Simulation summary

compound; system; method; remark; molecular adsorption energy (negative if bound) [eV]
amorphous Ta2O5 with 4.7 OH per nm²; trimethoxy(propyl)silane adsorbed, 1.27 nm² cell; rev-vdW-DF2//r²SCAN+rVV10; "not checked against measurements; one patch of a glass that a learned potential made; the slab has a lower form"; -1.33